Simulation summary

Crystal & Case & Theory & Remark & Result \\
\hline
clean (110) facet of W & reaction [C6H5N]H* + SiH2(NEt2)2 → [C6H5N]SiH2(NEt2)* + HNEt2 (SiH2(NEt2)2 = bis(diethylamino)silane) at a full inhibitor layer of aniline (bound by aniline → C6H6N* + ½ H2; 2.7 per nm²), surface cell area 1.48 nm², p = 10 Pa & transition-state theory on optB88-vdW//r²SCAN+rVV10 & not checked against measurements; an unconfirmed saddle; with estimated vibrations & log10 of the first-order rate constant for reaction of the adsorbed species, in s⁻¹, at 250 °C -5.0 \\
α-cristobalite SiO2(101) with 4.9 single silanols per nm² & Mo(CO)6 adsorbed, 1.63 nm² cell & transition-state theory on ωB97M-V//r²SCAN+rVV10 & not checked against measurements & Arrhenius desorption activation energy of the intact molecule at 250 °C 0.46 eV; log10 of the molecular desorption rate constant in s⁻¹ at 150 °C 11.2; log10 of the molecular desorption rate constant in s⁻¹ at 250 °C 12.3; log10 of the molecular desorption rate constant in s⁻¹ at 350 °C 12.9 \\
bare amorphous HfO2 & tricarbonyl(trimethylenemethane)ruthenium adsorbed on a full inhibitor layer of butanethiol (bound by BuSH → C4H9S* + H*; 0.8 per nm²), 1.19 nm² cell, gas at 10 Pa & transition-state theory on ωB97M-V//r²SCAN+rVV10 & not checked against measurements; one patch of a glass that a learned potential made; with estimated vibrations & log10 of the equilibrium fractional coverage of the molecular (non-dissociated) precursor state at 250 °C, ignoring its reactions -1.8 \\
clean (10$\bar{1}$0) facet of Ru & reaction [C6H5N]H* + Ru(EtCp)2 → [C6H5N]Ru(EtCp)* + EtCpH (Ru(EtCp)2 = bis(ethylcyclopentadienyl)ruthenium) at a full inhibitor layer of aniline (bound by aniline → C6H6N* + ½ H2; 3.3 per nm²), lateral cell area: 0.92 nm² & rev-vdW-DF2//r²SCAN+rVV10 & not checked against measurements; a spectator ligand has slipped on or left its metal; its electronic state is in doubt; r2SCAN+rVV10's magnetism here may be an artefact & reaction energy to the adsorbed products, relative to the separated reactants 2.39 eV \\
pristine TiN(100) & reaction Hf(OtBu)4 → C16H35HfO4* + H* (by C-H scission, with the H going to the surface's N; Hf(OtBu)4 = tetrakis(tert-butoxo)hafnium), lateral cell area: 1.78 nm² & optB88-vdW//r²SCAN+rVV10 & not checked against measurements; the product is barely a minimum & reaction energy to the adsorbed products, relative to the separated reactants -2.09 eV \\
clean (111) facet of Cu & reaction [C6H8]H* + RuO4 → [C6H8]ORuO2(OH)* at a full inhibitor layer of 1-hexyne (bound by BuCCH → C6H9* + ½ H2; 6.1 per nm²), surface cell area 1.48 nm², p = 10 Pa & transition-state theory on r²SCAN+rVV10 & not checked against measurements; an unconfirmed saddle; each molecule is taken to wait as the bound ion; the adsorbed precursor is ionized, so this holds only at about one per cell; with estimated vibrations & base-10 logarithm of the Arrhenius A factor for reaction from the adsorbed precursor state in s⁻¹ at 250 °C 11.6; log10 of the first-order rate constant for reaction of the adsorbed species, in s⁻¹, at 250 °C -0.1 \\